DFT results

amorphous InGaZnO4 quenched at 3 K/ps, O atom (bonded to 1 In, 1 Ga and 2 Zn; to 1 Ga and 2 Zn without the defect; 3.85 Å from the defect) at an O vacancy (charge +2; the missing O was bonded to 3 Ga; nearest metals Ga at 1.7 Å, Ga at 2.1 Å, Ga at 2.7 Å, Ga at 2.7 Å and In at 3.3 Å); LAK on r²SCAN geometries (remark: such values missed their lab check; a learned potential made the glass; includes a lasting rearrangement of the glass); quadrupole coupling C_Q of ¹⁷O 2.54 MHz